Computed values

| crystal | symmetry | method | enthalpy of formation [eV per atom] | expt. |
|---|---|---|---|---|
| Sr₂ZnBi₂ | Pmmn, #59 | r²SCAN+rVV10 | -0.9 | - |
| Li2OsO3 | C2/m | DFT-r2SCAN | -1.6 | - |
| Lu₂NbO₅(OH) | Pc, #7 | DFT-r2SCAN | -3.1 | - |
| Li₂SiN₂ | I4̄2d, #122 | DFT-r2SCAN | -1.1 | - |
| (BrF₅)(ClF₅) | Cm, #8 | r²SCAN+rVV10 | -0.9 | - |
| cubic Heusler Rh₂CoSn | - | DFT-r2SCAN | -0.3 | - |
| Mn₂WO₆ | P3̄1c, #163 | DFT-PBE | -1.8 | - |
| Rb₃NpO₅ | P4/mmm, #123 | DFT-r2SCAN | -2.3 | - |
| K2C2O5 | C2 | DFT-r2SCAN | -1.8 | - |
| β-Pb3(PO4)2 | R-3m | r²SCAN+rVV10 | -2.1 | Pb3(PO4)2 (C2/c): formation enthalpy = -620.3 kcal/mol (single crystal, 298 K) |
| LaOs₄B₄ | P4₂/n, #86 | DFT-PBE | -0.4 | - |
| ScCoH₆ | R3̄m, #166 | DFT-r2SCAN | -0.2 | - |